First-principles data

formula & symmetry & system & functional & result \\
\hline
O₄TiZr & P4̄m2 & at the lattice parameters of HfZrO₄ & PBE & ⟨d_NN⟩ 2.016 Å; average nearest-neighbor distance at the 4-coordinate Ti site 1.992 Å \\
HfTiW₄ & F4̄3m & shear strain of +3% between the [001] and [110] directions & PBE & ⟨d_NN⟩ 2.795 Å; minimum distance from W to its nearest neighbors 2.639 Å; first-shell W bond distance (max.) 2.699 Å \\
C₂Ge₄PbSi₅ & Cm & (001) plane strained biaxially by +1.5%, remaining dimensions unchanged & r2SCAN & ⟨d_NN⟩ 2.156 Å; minimum distance from Pb to its nearest neighbors 2.405 Å; first-shell Pb bond distance (max.) 2.676 Å \\
In2Ga3As5 & R3m & +1.5% biaxial strain in the (0001) plane, other dimensions held & PBEsol & ⟨d_NN⟩ 2.504 Å; minimum distance from In to its nearest neighbors 2.602 Å; first-shell In bond distance (max.) 2.647 Å \\
trigonal GST & - & shear strain of +2.4% between the [0001] and [11̄00] directions & rev-vdW-DF2 & ⟨d_NN⟩ 2.983 Å; minimum distance from Ge to its nearest neighbors 2.963 Å; first-shell Ge bond distance (max.) 3.016 Å \\
CuInAl & F-43m & on the lattice of AuInAl & PBE & ⟨d_NN⟩ 2.757 Å; average nearest-neighbor distance at the 8-coordinate Cu site 2.757 Å \\
AgCu₃O₂ & Cmce & (001) plane strained biaxially by +2%, remaining dimensions unchanged & r2SCAN & ⟨d_NN⟩ 1.907 Å; minimum distance from O to its nearest neighbors 1.837 Å; first-shell O bond distance (max.) 1.838 Å \\
P₂S₃Ti₃ & P6̄2m & (0001) plane strained biaxially by -1.5%, remaining dimensions unchanged & PBE & ⟨d_NN⟩ 2.416 Å; minimum distance from P to its nearest neighbors 2.659 Å; first-shell P bond distance (max.) 2.659 Å \\
Li2NaGa2 & I4/mmm & on the lattice of Li2SrGa2 & PBEsol & ⟨d_NN⟩ 2.689 Å; average nearest-neighbor distance at the 18-coordinate Na site 3.465 Å \\
Pd & Fm-3m & -3% biaxial strain in the (110) plane, other dimensions held & PBEsol & ⟨d_NN⟩ 2.657 Å; minimum distance from Pd to its nearest neighbors 2.657 Å; first-shell Pd bond distance (max.) 2.739 Å \\
BeP₂Sc₂Te & P6̄m2 & at the lattice parameters of BeSc₂P₂Se & PBE & ⟨d_NN⟩ 2.320 Å; average nearest-neighbor distance at the 6-coordinate Te site 2.980 Å \\
cubic cesium antimonide & - & -3% [110] uniaxial strain, lateral dimensions fixed & PBE & ⟨d_NN⟩ 3.955 Å; minimum distance from Cs to its nearest neighbors 3.951 Å; first-shell Cs bond distance (max.) 4.048 Å \\
GeSSr₃ & P3m1 & (0001) plane strained biaxially by +3%, remaining dimensions unchanged & PBEsol & ⟨d_NN⟩ 3.063 Å; minimum distance from S to its nearest neighbors 2.995 Å; first-shell S bond distance (max.) 3.022 Å \\
Ba3HfTi2O9 & Cm & -2.25% biaxial strain in the (001) plane, other dimensions held & PBEsol & ⟨d_NN⟩ 2.129 Å; minimum distance from Ba to its nearest neighbors 2.791 Å; first-shell Ba bond distance (max.) 2.879 Å \\
Al₂As₃Bi₂Br₃ & - & 2D sheet & rVV10 & ⟨d_NN⟩ 2.534 Å; geometric thickness (center to center of the outermost atoms) 8.115 Å; cell length a 3.979 Å; unit-cell parameter b 6.996 Å; average nearest-neighbor distance at the 6-coordinate Al site 2.852 Å \\
tetragonal Ruddlesden-Popper Hf₂O₇Sr₃ & - & +2% [110] uniaxial strain, lateral dimensions fixed & PBEsol & ⟨d_NN⟩ 2.186 Å; minimum distance from Hf to its nearest neighbors 2.054 Å; first-shell Hf bond distance (max.) 2.071 Å \\